Simulation summary

When a two-dimensional structure of 1T-titanium(IV) selenide (P-3m1, #164) (1L) is calculated with rev-vdW-DF2, the DOS within ~0.2 eV of E_F is 0.334 states/eV per atom.
When the (010) surface of Pd4Co2Si3 (Amm2) (15.5 Å film) is calculated with DFT (PBE), the DOS within ~0.2 eV of E_F is 0.624 states/eV per atom, the DOS spin polarization near E_F is -34.98 % and the maximum site-projected spin moment is 0.860 Bohr magnetons.
We ran DFT (PBE) on the alpha′-CoFe(110) surface (t_film = 8.0 Å) and found that its DOS within ~0.2 eV of E_F is 0.680 states/eV per atom, its DOS spin polarization near E_F is -53.83 % and its maximum site-projected spin moment is 2.899 Bohr magnetons.
We ran r2SCAN+SOC on the Ge2HfSi2Ti(110) surface (F222, #22) (t_film = 8.7 Å) and found that its DOS within ~0.2 eV of E_F is 0.467 states/eV per atom.
We ran DFT (PBEsol) on the rutile tungsten(IV) oxide(001) surface (P4_2/mnm, #136) (t_film = 5.4 Å) and found that its DOS within ~0.2 eV of E_F is 0.186 states/eV per atom.
When the (101) surface of PdPb2 (I4/mcm) (6.7 Å film) is calculated with DFT (r2SCAN), the DOS within ~0.2 eV of E_F is 0.723 states/eV per atom.
We ran DFT (r2SCAN) on the IrRuSi2(110) surface (P4/mmm, #123) (t_film = 14.8 Å) and found that its DOS within ~0.2 eV of E_F is 0.425 states/eV per atom.
We ran DFT (r2SCAN) on C5NbTa2V2 (Immm, #71) and found that its DOS within ~0.2 eV of E_F is 0.426 states/eV per atom.